{"compound": "Zr2RhAu6", "space_group": "C2/m", "system": "(001) surface, 18.7 Å film", "method": "OFR2", "density of states within about 0.2 eV of the Fermi energy [states/eV per atom]": 0.467}
{"compound": "ScZr2Ni2(100) surface", "space_group": "No. 127", "system": "10.9 Å film", "method": "r2SCAN", "density of states within about 0.2 eV of the Fermi energy [states/eV per atom]": 0.859}
{"compound": "TiCoNi4Al4", "space_group": "No. 8", "method": "vdW-DF2", "density of states within about 0.2 eV of the Fermi energy [states/eV per atom]": 0.481}
{"compound": "LaRu2NiGa4(10-10) surface", "space_group": "No. 166", "system": "3.6 Å film", "method": "PBEsol", "density of states within about 0.2 eV of the Fermi energy [states/eV per atom]": 0.522}
{"compound": "Pd3Se(100) surface", "space_group": "No. 63", "system": "7.7 Å film", "method": "optB88-vdW", "density of states within about 0.2 eV of the Fermi energy [states/eV per atom]": 0.607}
{"compound": "Pu2TaRh9", "space_group": "P-3m1", "system": "(0001) surface, 20.4 Å film", "method": "r2SCAN+D3(BJ)-ATM", "density of states within about 0.2 eV of the Fermi energy [states/eV per atom]": 1.813}
{"compound": "RhAg2Zn5(100) surface", "space_group": "No. 139", "system": "7.8 Å film", "method": "HSE06", "remark": "doubtful", "density of states within about 0.2 eV of the Fermi energy [states/eV per atom]": 0.202}
{"compound": "Zr8CN2(010) surface", "space_group": "No. 12", "system": "3.8 Å film", "method": "r2SCAN", "density of states within about 0.2 eV of the Fermi energy [states/eV per atom]": 1.240}
{"compound": "Mg2Au3Bi(101) surface", "space_group": "No. 123", "system": "9.5 Å film", "method": "optB88-vdW", "density of states within about 0.2 eV of the Fermi energy [states/eV per atom]": 0.423}
{"compound": "CaZn2GaAl", "space_group": "No. 44", "method": "r2SCAN", "density of states within about 0.2 eV of the Fermi energy [states/eV per atom]": 0.338}
{"compound": "BaNi2Si", "space_group": "R-3m", "method": "r2SCAN", "density of states within about 0.2 eV of the Fermi energy [states/eV per atom]": 0.686, "mean magnitude of the group velocity on the Fermi surface [10⁵ m/s]": 4.292}
{"compound": "CaPdBi", "system": "slab model of the (110) surface, about 7 Å thick", "method": "HSE12", "remark": "doubtful", "density of states within about 0.2 eV of the Fermi energy [states/eV per atom]": 0.521}
{"compound": "Sc5AuCu4", "space_group": "P4/mmm", "system": "(101) surface, 12.7 Å film", "method": "PBEsol", "density of states within about 0.2 eV of the Fermi energy [states/eV per atom]": 0.814}
{"compound": "Pd5Zn2Al(100) surface", "space_group": "No. 139", "system": "10.0 Å film", "method": "HSE06", "density of states within about 0.2 eV of the Fermi energy [states/eV per atom]": 0.261}
{"compound": "SrCa2Ir", "space_group": "Cmcm", "system": "(001) surface, 9.2 Å film", "method": "LDA", "density of states within about 0.2 eV of the Fermi energy [states/eV per atom]": 0.408}
{"compound": "ReAl12(001) surface", "space_group": "No. 204", "system": "11.2 Å film", "method": "HSE06", "density of states within about 0.2 eV of the Fermi energy [states/eV per atom]": 0.276}
{"compound": "BaGa", "space_group": "I4/mmm", "method": "LDA", "density of states within about 0.2 eV of the Fermi energy [states/eV per atom]": 0.767}
{"compound": "HfZr2C3(10-10) surface", "space_group": "No. 164", "system": "5.7 Å film", "method": "r2SCAN+rVV10+SOC", "density of states within about 0.2 eV of the Fermi energy [states/eV per atom]": 0.534}
{"compound": "Sr2Ir(110) surface", "space_group": "No. 225", "system": "12.6 Å film", "method": "r2SCAN+D3(BJ)-ATM", "density of states within about 0.2 eV of the Fermi energy [states/eV per atom]": 0.901}
{"compound": "MgScZr2", "system": "slab model of the (110) surface, about 9 Å thick, with Li for the outermost Mg", "method": "HISS+SOC", "density of states within about 0.2 eV of the Fermi energy [states/eV per atom]": 0.978}
{"compound": "ZrTa4C5", "space_group": "No. 139", "method": "r2SCAN", "density of states within about 0.2 eV of the Fermi energy [states/eV per atom]": 0.290}
{"compound": "RhAl3(11-20) surface", "space_group": "No. 194", "system": "4.3 Å film", "method": "PBEsol", "remark": "doubtful", "density of states within about 0.2 eV of the Fermi energy [states/eV per atom]": 0.370}
{"compound": "Pt2Ag3(101) surface", "space_group": "No. 139", "system": "11.0 Å film", "method": "HSE12", "density of states within about 0.2 eV of the Fermi energy [states/eV per atom]": 0.239}
{"compound": "TiCo3", "system": "(0001) film, about 8 Å thick, with Ta for the outermost Ti", "method": "WC", "density of states within about 0.2 eV of the Fermi energy [states/eV per atom]": 0.941, "spin polarization near the Fermi level [%]": -53.90, "maximum site-projected spin moment [μ_B]": 1.165}